{"formula": "ordered Ga2.5Al1.5F11(001) surface", "sg": "P1", "xc": "band alignment in G0W0 (on r²SCAN's bands)", "IP (G0W0) [eV]": 11.45, "EA (G0W0, most stable surface) [eV]": 3.20}
{"formula": "DyCuO2", "sg": "P63/mmc", "xc": "r2SCAN", "volume per atom [Å³ per atom]": 15.3}